Q: What does DFT-HSE06 give for Sr2HfO4 (space group Pbam, No. 55)?
A: The theoretical least direct gap is 5.00 eV, the theoretical band gap with spin-orbit coupling is 5.00 eV and the theoretical least direct gap with spin-orbit coupling is 5.00 eV.

Q: What does DFT-HSE06 give for YCl2F (space group Immm, No. 71)?
A: The theoretical least direct gap is 5.86 eV and the theoretical band gap with spin-orbit coupling is 5.68 eV.

Q: What does DFT-HSE06 give for La6CoBr10 (space group P-1)?
A: The theoretical least direct gap is 0.87 eV.

Q: What does r²SCAN+U give for Tl2MgMnF6 (space group Fm-3m)?
A: The theoretical least direct gap is 3.90 eV and the theoretical band gap with spin-orbit coupling is 3.61 eV.

Q: What does DFT-HSE06 give for C16H14BrNO4 (space group P2_1, No. 4)?
A: The theoretical least direct gap is 4.80 eV and the theoretical band gap with spin-orbit coupling is 4.80 eV.

Task: estimate the DFT-HSE06 result for K4V2O5S2 (space group C2/m, No. 12).
Answer: theoretical least direct gap 2.94 eV and theoretical band gap with spin-orbit coupling 2.79 eV

Task: estimate the DFT-HSE06 result for IrSe2F (space group R3m, No. 160).
Answer: theoretical least direct gap 2.45 eV, theoretical band gap with spin-orbit coupling 1.93 eV and theoretical least direct gap with spin-orbit coupling 2.20 eV

Task: estimate the DFT-r2SCAN result for Pr2GaSbO7 (space group Imma) (remark: 4f levels left out).
Answer: theoretical least direct gap 3.05 eV, theoretical band gap with spin-orbit coupling 2.92 eV and theoretical least direct gap with spin-orbit coupling 3.04 eV